DFT results

Within DFT-PBE, ordered Sn0.5Ge0.5O2 [P2_1/c, monoclinic] ((100) in-plane biaxial strain of -1.5%) is found to have a unit-cell edge length a of 5.574 Å, a lattice constant b of 4.623 Å, a c-axis lattice parameter of 5.473 Å, a theoretical density of 6.476 g cm⁻³, an avg. NN distance rNN of 1.933 Å and a minimum first-shell distance around Ge of 1.895 Å.
Within DFT-PBE, InCuO [Cmme, orthorhombic] is found to have an average volume per atom of 18.8 Å³ per atom.